First-principles data

rev-vdW-DF2 gives the reaction MoH2Cp2* → MoHCp2* + H* on Mo(321) (remark: this method missed its lab check; the barrier may be too low, as DFT didn't follow the whole path; it probably has a faster way to split) a reaction barrier measured from the adsorbed reactant of 0.08 eV and a transition-state energy referenced to the vapor-phase reactant of -4.48 eV.

r²SCAN+rVV10//rev-vdW-DF2 gives the reaction cyclo[CCCH(O)CHCH]* → cyclo[CCCCH(O)CH]* + H* on Ru(10-15) (remark: the same calculation in rev-vdW-DF2 missed its lab check) a reaction barrier measured from the adsorbed reactant of 0.77 eV.